Simulation summary

Task: estimate the PBEsol+DMFT result for Ti2Pt2InSb (I-42d).
Answer: largest long-lived d-shell local moment in the paramagnetic state 0.000 μ_B and largest instantaneous d-shell magnetic moment 1.600 μ_B

Task: estimate the HSE12s result for NbFeGe (Pnma).
Answer: calculated E_gap 0.00 eV

Task: estimate the PET-MAD-S 1.6 (machine-learned potential) result for a neutral Sn interstitial in CaIrSn3 (I4mm) (25-atom cell, from the pure elements).
Answer: formation enthalpy 1.27 eV

Task: estimate the r2SCAN result for a neutral Rh-site vacancy (site 2 of 3) in tetragonal AgRh4La2As3 (No. 115) (vs. pure elements, 30 atoms/cell).
Answer: formation enthalpy 1.47 eV